La2AuCu (space group Pmn21) by HSE06 (remark: doubtful: it includes the strain energy of another functional's geometry) => ΔH_f -0.5 eV atom⁻¹
In2PAs (space group P-6m2) by PET-MAD-S 1.6 (machine-learned potential) => ΔH_f 0.0 eV atom⁻¹
Ti3In3Al2 (space group P-62m) by AM05 (remark: doubtful: it includes the strain energy of another functional's geometry) => ΔH_f -0.2 eV atom⁻¹
CsCuSe (space group Cmcm) by r2SCAN => ΔH_f -0.9 eV atom⁻¹
Ru5PdGa6 (space group Immm) by HSE06 (remark: doubtful: it includes the strain energy of another functional's geometry) => ΔH_f -0.6 eV atom⁻¹
Hf5Zr3N8O4 (space group Imm2) by r2SCAN => ΔH_f -2.4 eV atom⁻¹
HfCo2Al5 (space group I4/mmm) by N12 (remark: doubtful: it includes the strain energy of another functional's geometry) => ΔH_f -0.5 eV atom⁻¹
Ag4CdHgSi2Se2Te6 (space group Cm) by MACE-MPA-0+D3(BJ) (machine-learned potential) => ΔH_f -0.1 eV atom⁻¹
Zr7ScPb8 (space group Cm) by SCAN (remark: doubtful: it includes the strain energy of another functional's geometry) => ΔH_f -0.3 eV atom⁻¹
NiIn3 (space group P42/mnm) by PBEsol => ΔH_f -0.1 eV atom⁻¹
Ti7Rh (space group Immm) by MACE-MPA-0 (machine-learned potential) => ΔH_f -0.2 eV atom⁻¹
Fe2Ni (space group Cmcm) by PET-OMat-S (machine-learned potential) => ΔH_f 0.0 eV atom⁻¹